Within r2SCAN ΔSCF on r2SCAN+rVV10 geometries, a surface Mo atom (bonded to H and 10 Mo, and to C of the adsorbate; level with the adsorbate-free surface's top heavy atom) beside intact adsorbed CoCp2 on clean Mo(110) (coverage = 0.89/nm2) (remark: its lab check passed, but had no case like this; partly dissociated, with a bond stretched by over 18%) is found to have a binding energy of the Mo 3d5/2 photoemission line (zero at the Fermi level, calibrated using one measured line) of 227.75 eV, a binding energy offset of the molybdenum 3d5/2 photoemission peak from the substrate's own peak of -0.14 eV, an initial-state component of the Mo 3d5/2 binding energy shift with respect to the substrate line of -0.08 eV and a final-state component of the Mo 3d5/2 CLS (referenced to the substrate line) of -0.06 eV.